[r²SCAN+U] trigonal CoF3 (cobalt(III) fluoride) (P3121, #152): cobalt electric field gradient (Vzz) = 18.6 ×10²¹ V/m², asymmetry parameter η of the Co EFG tensor = 0.02, modulus of the cobalt nuclear quadrupole coupling e²Qq/h = 189 MHz, Co NQR frequency ν_NQR (highest line) = 40.4 MHz
[r²SCAN] Cu2HgSnTeS3 (Cm): mercury electric field gradient (Vzz) = -3.37 ×10²¹ V/m², asymmetry parameter η of the Hg EFG tensor = 0.45
[r²SCAN] WRhPdPt (P4mm): tungsten electric field gradient (Vzz) = 3.33 ×10²¹ V/m²
[r²SCAN] rhombohedral Ca2EuIrO6 (R-3, #148): iridium electric field gradient (Vzz) = -3.67 ×10²¹ V/m², asymmetry parameter η of the Ir EFG tensor = 0.00
[r²SCAN] Sc2AuZn (P4/mmm): gold electric field gradient (Vzz) = -11.9 ×10²¹ V/m², asymmetry parameter η of the Au EFG tensor = 0.00
[r²SCAN] orthorhombic Sr4In3Si (Pmm2, #25): silicon electric field gradient (Vzz) = 2.72 ×10²¹ V/m², asymmetry parameter η of the Si EFG tensor = 0.88
[r²SCAN] orthorhombic Y3MgAgAu2Ga2 (Amm2, #38): gold electric field gradient (Vzz) = 22.3 ×10²¹ V/m², asymmetry parameter η of the Au EFG tensor = 0.35, modulus of the gold nuclear quadrupole coupling e²Qq/h = 295 MHz, Au NQR frequency ν_NQR (highest line) = 150 MHz
[r²SCAN] monoclinic AuInGa3 (P21/m, #11): gold electric field gradient (Vzz) = 7.94 ×10²¹ V/m², asymmetry parameter η of the Au EFG tensor = 0.07, modulus of the gold nuclear quadrupole coupling e²Qq/h = 105 MHz, Au NQR frequency ν_NQR (highest line) = 52.5 MHz
[r²SCAN] Ti2Ir5Pt (Pbam): platinum electric field gradient (Vzz) = -3.00 ×10²¹ V/m², asymmetry parameter η of the Pt EFG tensor = 0.08
[r²SCAN] rhombohedral Mg4Ag3Au (R-3m, #166): gold electric field gradient (Vzz) = 0.72 ×10²¹ V/m², asymmetry parameter η of the Au EFG tensor = 0.00, modulus of the gold nuclear quadrupole coupling e²Qq/h = 9.52 MHz, Au NQR frequency ν_NQR (highest line) = 4.76 MHz
[r²SCAN] tetragonal CaMgHgF6 (P42nm, #102): mercury electric field gradient (Vzz) = 11.7 ×10²¹ V/m², asymmetry parameter η of the Hg EFG tensor = 0.16, modulus of the mercury nuclear quadrupole coupling e²Qq/h = 109 MHz, Hg NQR frequency ν_NQR (highest line) = 54.9 MHz
[r²SCAN] SrHg3 (P63/mmc): mercury electric field gradient (Vzz) = 9.08 ×10²¹ V/m², asymmetry parameter η of the Hg EFG tensor = 0.53, modulus of the mercury nuclear quadrupole coupling e²Qq/h = 85.0 MHz, Hg NQR frequency ν_NQR (highest line) = 44.5 MHz
[r²SCAN] orthorhombic YMg5Ir2 (Immm, #71): iridium electric field gradient (Vzz) = -6.88 ×10²¹ V/m², asymmetry parameter η of the Ir EFG tensor = 0.06, modulus of the iridium nuclear quadrupole coupling e²Qq/h = 136 MHz, Ir NQR frequency ν_NQR (highest line) = 67.9 MHz
[r²SCAN] Ni2Pt (I41/amd): platinum electric field gradient (Vzz) = 4.48 ×10²¹ V/m², asymmetry parameter η of the Pt EFG tensor = 0.17
[r²SCAN+rVV10] monoclinic AuSn4Te2Se (P2/m, #10): gold electric field gradient (Vzz) = -10.5 ×10²¹ V/m², asymmetry parameter η of the Au EFG tensor = 0.02, modulus of the gold nuclear quadrupole coupling e²Qq/h = 139 MHz, Au NQR frequency ν_NQR (highest line) = 69.4 MHz
[r²SCAN+rVV10] monoclinic BaAgAuBi2 (P21/m, #11): gold electric field gradient (Vzz) = 7.66 ×10²¹ V/m², asymmetry parameter η of the Au EFG tensor = 0.14, modulus of the gold nuclear quadrupole coupling e²Qq/h = 101 MHz, Au NQR frequency ν_NQR (highest line) = 50.8 MHz
[r²SCAN] monoclinic Rh3IrSn4 (Pm, #6): iridium electric field gradient (Vzz) = -25.5 ×10²¹ V/m², asymmetry parameter η of the Ir EFG tensor = 0.15, modulus of the iridium nuclear quadrupole coupling e²Qq/h = 502 MHz, Ir NQR frequency ν_NQR (highest line) = 252 MHz
[r²SCAN] NaAuSn (Pnma): gold electric field gradient (Vzz) = 18.5 ×10²¹ V/m², asymmetry parameter η of the Au EFG tensor = 0.19
[r²SCAN] LaPtSn2 (Cmcm): platinum electric field gradient (Vzz) = 5.14 ×10²¹ V/m², asymmetry parameter η of the Pt EFG tensor = 0.84
[r²SCAN+rVV10] rhombohedral Th2IrBr2 (R-3m, #166): thorium electric field gradient (Vzz) = -11.2 ×10²¹ V/m², modulus of the thorium nuclear quadrupole coupling e²Qq/h = 843 MHz, Th NQR frequency ν_NQR (highest line) = 253 MHz, iridium electric field gradient (Vzz) = -19.0 ×10²¹ V/m², asymmetry parameter η of the Ir EFG tensor = 0.00
[r²SCAN] tetragonal Mn4Ir2GaSi (P-4m2, #115): iridium electric field gradient (Vzz) = 6.10 ×10²¹ V/m², asymmetry parameter η of the Ir EFG tensor = 0.61, modulus of the iridium nuclear quadrupole coupling e²Qq/h = 120 MHz, Ir NQR frequency ν_NQR (highest line) = 63.7 MHz
[r²SCAN] monoclinic Pt2Cu3Ga (C2/c, #15): platinum electric field gradient (Vzz) = -24.4 ×10²¹ V/m², asymmetry parameter η of the Pt EFG tensor = 0.40
[r²SCAN+rVV10] cubic Ce3Au3Bi4 (I-43d, #220): gold electric field gradient (Vzz) = -2.46 ×10²¹ V/m², asymmetry parameter η of the Au EFG tensor = 0.15, modulus of the gold nuclear quadrupole coupling e²Qq/h = 32.6 MHz, Au NQR frequency ν_NQR (highest line) = 16.4 MHz
[r²SCAN] orthorhombic LaY (Pmmn, #59): lanthanum electric field gradient (Vzz) = -6.39 ×10²¹ V/m², asymmetry parameter η of the La EFG tensor = 0.25, modulus of the lanthanum nuclear quadrupole coupling e²Qq/h = 31.8 MHz, La NQR frequency ν_NQR (highest line) = 6.78 MHz, yttrium electric field gradient (Vzz) = -2.07 ×10²¹ V/m², asymmetry parameter η of the Y EFG tensor = 0.19